Simulation summary

r2SCAN+D3(BJ) run on triclinic C7H6N4Te in P-1, triclinic finished: volume = 11.1 Å³/atom
SOGGA run on rhombohedral mercury cadmium telluride Hg2Cd3Te5 in R3m, rhombohedral, +2% biaxial strain parallel to (11-20) finished: volume = 34.7 Å³/atom